Computed values

1. Ta8Nb3 (C2/m): DFT (r2SCAN) unscreened intraband plasma energy 7.34 eV, smallest principal Drude plasma energy ħω_p 7.14 eV, lowest plasmon energy 22.37 eV, localised surface plasmon Q factor (−ε$_{1}$/ε$_{2}$) for 633 nm light 0.45, solar absorptance of an opaque sample 31 %, visible transmittance T$_{vis}$ at a film thickness of 10 nm 39 %
2. Ni$_{3}$Tb$_{2}$B$_{6}$ (Cmmm, no. 65): DFT (r2SCAN) unscreened intraband plasma energy 3.28 eV, smallest principal Drude plasma energy ħω_p 2.76 eV, lowest plasmon energy 18.27 eV, localised surface plasmon Q factor (−ε$_{1}$/ε$_{2}$) for 633 nm light 0.29, solar absorptance of an opaque sample 43 %, visible transmittance T$_{vis}$ at a film thickness of 10 nm 30 %
3. Ru$_{3}$Sc$_{2}$Si (P6$_{3}$/mmc, no. 194): DFT (r2SCAN) unscreened intraband plasma energy 3.15 eV, lowest plasmon energy 18.37 eV, solar absorptance of an opaque sample 37 %, visible transmittance T$_{vis}$ at a film thickness of 10 nm 16 %, energy width ΔE of the hyperbolic window 0.00 eV, average interband contribution to Im(ε) in the 800–2500 nm range 55
4. PtLaGe (Imm2, no. 44): DFT (r2SCAN) unscreened intraband plasma energy 2.83 eV, smallest principal Drude plasma energy ħω_p 2.34 eV, lowest plasmon energy 13.51 eV, solar absorptance of an opaque sample 50 %, visible transmittance T$_{vis}$ at a film thickness of 10 nm 26 %, energy width ΔE of the hyperbolic window 0.00 eV
5. Sn$_{2}$PdCa (Cmcm, no. 63): DFT (r2SCAN) unscreened intraband plasma energy 4.77 eV, smallest principal Drude plasma energy ħω_p 4.50 eV, lowest plasmon energy 13.20 eV, solar absorptance of an opaque sample 44 %, visible transmittance T$_{vis}$ at a film thickness of 10 nm 26 %, energy width ΔE of the hyperbolic window 0.00 eV
6. IrRhY$_{2}$Si$_{2}$ (Pmc2$_{1}$, no. 26): DFT (r2SCAN) unscreened intraband plasma energy 2.68 eV, smallest principal Drude plasma energy ħω_p 2.26 eV, lowest plasmon energy 17.00 eV, solar absorptance of an opaque sample 52 %, visible transmittance T$_{vis}$ at a film thickness of 10 nm 29 %, energy width ΔE of the hyperbolic window 0.00 eV
7. Pt$_{5}$Rh$_{2}$Mo$_{2}$ (C2/m, no. 12): DFT (r2SCAN) unscreened intraband plasma energy 3.78 eV, smallest principal Drude plasma energy ħω_p 3.39 eV, localised surface plasmon Q factor (−ε$_{1}$/ε$_{2}$) for 633 nm light 0.27, solar absorptance of an opaque sample 28 %, visible transmittance T$_{vis}$ at a film thickness of 10 nm 8 %, energy width ΔE of the hyperbolic window 0.00 eV
8. Ta5Ga2Ge (I4/mcm): DFT (r2SCAN) unscreened intraband plasma energy 2.93 eV, smallest principal Drude plasma energy ħω_p 2.53 eV, lowest plasmon energy 20.43 eV, solar absorptance of an opaque sample 46 %, visible transmittance T$_{vis}$ at a film thickness of 10 nm 20 %, energy width ΔE of the hyperbolic window 0.00 eV